DFT results

1. hydroxylated α-Al2O3(0001), with 15.3 bridging OH per nm², surface O atom (bonded to H and 2 Al, and to Ti of the adsorbate; donating 2 H bonds to O; 0.1 Å above the adsorbate-free surface's top heavy atom) beside intact adsorbed Ti(OiPr)4, coverage 0.73 per nm²: r2SCAN+rVV10 bond length O-H 0.98 Å, shortest bond length O-Al 1.86 Å, longest bond length O-Al 2.10 Å, bond length O-Ti (to the adsorbate) 2.46 Å, shortest hydrogen-bond length from H to its acceptor (donated to O) 2.00 Å
2. α-cristobalite SiO₂(101) with 4.9 Q³ silanols/nm², O atom (in C4H10AlO4; bonded to H and O; accepting an H bond from O, donating an H bond to O) of the adsorbed product of the step O-AlMe(OiPr)* + O3 → O-Al(OiPr)(CH2-OOOH)* (earlier: AlMe2(OiPr) monomer binds at O-H and loses Me as CH4), coverage 0.61 per nm²: r2SCAN+rVV10 (remark: the product may have lower forms) bond length O-H 0.98 Å, bond length O-O 1.49 Å, hydrogen-bond length from H to its acceptor (accepted from O) 1.51 Å, hydrogen-bond length from H to its acceptor (donated to O) 2.09 Å, height above the adsorbate-free surface's top heavy atom 1.3 Å